Calculated properties

[PET-OMAD-S (machine-learned potential)] KS3Tl (Cmc21): volume = 25.4 Å³/atom
[r²SCAN] Co2Ge2In (C2/m): volume = 15.1 Å³/atom
[mBEEF] CdGaIr2 (P4/mmm): volume = 14.9 Å³/atom
[PBEsol] Ga2SbSe3Te (Cm): volume = 26.0 Å³/atom
[PBEsol] ordered TaZr0.25Ti0.75Si (C2/m) (remark: doubtful: it relaxed to a cell whose proportions differ from the given one's by over 8%): volume = 15.8 Å³/atom
[LDA] Cd7S2Te5 (R3m): volume = 30.8 Å³/atom
[PBEsol+D3(BJ)] MgHgZn2Se4 (P-4m2), -1.5% biaxial strain in the (001) plane: volume = 23.9 Å³/atom
[r²SCAN+D3(BJ)-ATM] Ag2SnF6 (P-31m): volume = 15.2 Å³/atom